When holes in CsH₅P₂O₆ (C2/c, #15) is calculated with r2SCAN + SOC (remark: The holes are so heavy that they may hop rather than move in bands, which the calculation assumes), the highest power factor over relaxation time (300 K) is 7.3 ×10¹⁰ W/(m K² s), the highest power factor over relaxation time (600 K) is 10 ×10¹⁰ W/(m K² s) and the highest power factor over relaxation time (900 K) is 11 ×10¹⁰ W/(m K² s).
When electrons in Zr2N2S (P-3m1) is calculated with HSE06 + SOC, the highest power factor over relaxation time (300 K) is 5.9 ×10¹⁰ W/(m K² s), the highest power factor over relaxation time (600 K) is 17 ×10¹⁰ W/(m K² s) and the highest power factor over relaxation time (900 K) is 30 ×10¹⁰ W/(m K² s).